compound & symmetry & system & theory & remark & result & experimental value \\
\hline
fcc Pd & - & (0 0 1) face, 5.8-Å-thick slab & r2SCAN+SOC & - & surface formation energy 1.75 J m-2 & Pd (fcc, Fm-3m): mean surface energy = 2.1 J/m² \\
CN2Ta3 & Amm2, #38 & - & GGA-PBE & doubtful: the average over energy may be far from the value at the Fermi level itself, and can even change the other way & D(E) averaged from about 0.4 eV below to about 0.4 eV above EF 0.228 states/eV per atom & - \\
alpha-TiNBr & Pmmn & sheet, 2 layers & DFT-LDA & - & cleaving energy 0.15 J m-2 & - \\
GeS & - & neutral Ge-on-S antisite in a sheet, 32-atom cell & HSE06@PBE & - & calculated width of the largest electronic gap close to EF 1.339 eV; calculated HOMO-LUMO energy gap ΔEHL 1.339 eV & - \\
CTaTi & P3m1, #156 & (11-20) face, 9.2-Å-thick slab & optB88-vdW & doubtful: it includes the strain energy of another functional's geometry & surface formation energy 3.17 J m-2 & - \\
GaS & - & neutral Ga vacancy in a sheet, 36-atom cell & PBE+D3(BJ) & doubtful & vacuum work function 5.74 eV & - \\
CuPt-ordered InGaP2 & R3m & neutral Ga vacancy, 28-atom cell, from the pure elements & r²SCAN & - & defect formation energy 3.76 eV & - \\
cubic AlSb & - & (1 1 0) face, 11.0-Å-thick slab & GGA-PBEsol & - & EA 4.34 eV & electron affinity = 3.65 eV (single crystal, (110) face, photoelectric threshold minus gap) \\
As2Se3 & C2/m & sheet, 3 layers & SCAN & - & E_vac − E_VBM 5.34 eV & - \\
Li4RhH4 & I4/m & Ir substituting for Rh, 1 in 4 & r²SCAN & - & D(E) averaged from about 0.4 eV below to about 0.4 eV above EF 0.126 states/eV per atom & - \\
HfN2Nb & C2/m, #12 & - & MACE-MPA-0 (machine-learned potential) & - & V/N 11.2 A^3/atom & - \\
CrGeTe2 & P-3m1, #164 & (10-10) face, 10.8-Å-thick slab & GGA-PBE & - & D(E) averaged from about 0.2 eV below to about 0.2 eV above EF 0.349 states/eV per atom; spin polarization near the Fermi level 92.11 %; maximum spin magnetic moment on a single atom 3.654 Bohr magnetons & - \\
CdPSbSn & R3m, #160 & (11-20) face, 4.4-Å-thick slab & GGA-PBE & - & calculated energy gap 0.93 eV & - \\
As2GaIn2Sb & P3m1, #156 & - & SevenNet-l3i5 (machine-learned potential) & - & V/N 29.7 A^3/atom & - \\
Heusler AlRu2Ti & Fm-3m, #225 & Ga_Al defect, 1 of 8 replaced & DFT-LDA & doubtful & D(E) averaged from about 0.4 eV below to about 0.4 eV above EF 0.711 states/eV per atom & - \\
B2 AlRh & - & - & GGA-PBE & - & D(E) averaged from about 0.2 eV below to about 0.2 eV above EF 0.288 states/eV per atom & - \\
W & Im-3m & (110) surface, 8.9 Å film & RPBE & - & D(E) averaged from about 0.2 eV below to about 0.2 eV above EF 0.711 states/eV per atom & - \\
AlF4Li & - & (110) slab, ~9 Å thick & GGA-PBEsol & - & EA 3.05 eV & - \\
AlGaN6Sc4 & C2/m, #12 & (0 1 0) face, 4.6-Å-thick slab & GGA-PBEsol & - & surface formation energy 3.10 J m-2 & - \\
LaFeSi & P4/nmm & neutral La interstitial, 24-atom cell & GGA-PBE & - & D(E) averaged from about 0.4 eV below to about 0.4 eV above EF 0.718 states/eV per atom & - \\
SeTeW & Pm, #6 & isolated sheet, 1L nanosheet & PBE+D3(BJ) & - & cleaving energy 0.59 J m-2 & - \\
ordered TiSi0.5Ge1.5 & P2/c, #13 & (0 0 1) face, 8.7-Å-thick slab & PET-MAD-S 1.6 (machine-learned potential) & - & surface formation energy 1.56 J m-2 & - \\
ordered Mg0.75Zn0.25S & P4/mmm, #123 & (1 1 0) face, 12.7-Å-thick slab & MACE-MPA-0 (machine-learned potential) & - & surface formation energy 0.35 J m-2 & - \\
O4SnZr & P21/c, #14 & - & GGA-PBEsol & - & bulk modulus 227 GPa & - \\
hcp Ru & - & - & r²SCAN & - & D(E) averaged from about 0.2 eV below to about 0.2 eV above EF 0.753 states/eV per atom; average electron speed at the Fermi level 7.172 10⁵ m/s & - \\
defect chalcopyrite CdGa2Te4 & - & - & PET-OMAD-S (machine-learned potential) & - & maximum zone-centre phonon frequency ω_max of the modelled cell 216.4 cm-1 & - \\
CaHfNi10 & P6/mmm, #191 & - & GGA-PBEsol & - & a-axis lattice constant 4.723 Å; cell length c 7.816 Å & - \\
LiO4Ti2 & I41/amd, #141 & - & GGA-PBE & - & a-axis lattice constant 5.975 Å; cell length c 8.448 Å & - \\
ZrPtS2Se2 & - & I substituting for S (next to 1 Pt and 2 Zr) in a sheet, 12.5% I & GGA-PBE & doubtful: the moment doesn't fit the electron count, so bands are partly filled on this k-mesh & total spin moment ms of the cell 0.500 Bohr magnetons; maximum spin magnetic moment on a single atom 0.107 Bohr magnetons & - \\
CsSc3Au2Te6 & C2/m & - & PET-OMat-S (machine-learned potential) & without LO-TO splitting & highest optical phonon frequency at Γ 226 cm-1 & - \\
In3As2Sb & I-4m2 & (100) surface, 6.6 Å film & GGA-PBEsol & - & EA 4.56 eV & - \\
orthorhombic tridymite (SiO2) & C2221 & (110) surface, 4.4 Å film & GGA-PBE & - & surface formation energy 0.51 J m-2 & SiO2 (amorphous): mean surface energy = 0.26 J/m² (296 K, total surface energy (enthalpy), heat of solution) \\